Calculated properties

[AMSET without the carriers' screening of phonons (r²SCAN's bands fitted to HSE06's, with spin-orbit coupling)] double perovskite Ba2ZnWO6: μe (AMSET, 600 K) = 2 cm²/Vs, n-type PF_max at 600 K calculated with AMSET = 3.3 μW/(cm K²), S (AMSET, ne = 10¹⁹ cm⁻³, T = 600 K) = -500 μV K⁻¹, ZT at optimal n-type doping (T = 600 K, assumed κL) = 0.18, μe (AMSET, 600 K, second-best axis) = 2 cm²/Vs, inverse electron lifetime due to polar phonons in the impurity-free crystal at 600 K = 568.6 per ps
[DFT-r2SCAN] MnPt7Ge2 (I4/mmm): calculated density = 16.29 g cm⁻³, energy relative to competing phases = 3 meV per atom, cohesive energy = 5.53 eV/atom, total DOS at the Fermi energy = 0.41 per eV per atom
[DFT-HSE06] Cl1 O3 Pm1 Ti1 (C2/m, no. 12): heat of formation = -3.23 eV/atom
[DFT-r2SCAN] La1 Ni3 Rh2 (Cmmm, no. 65): cell volume per atom = 15.2 Å3/atom
[DFT-HSE06] F6 Ir1 Zn1 (R-3, no. 148): calculated min. direct gap = 2.11 eV
[DFT-r2SCAN] LiNb10O18 (P21/c), (100) surface: electron work function = 4.42 eV
[DFT-r2SCAN] Zr4Ga2S (C2/m): elastic shear modulus = 57 GPa, tensile modulus = 149 GPa
[DFT-r2SCAN] Ag1 Ba1 Zn1 (P6_3/mmc, no. 194): incompressibility = 34 GPa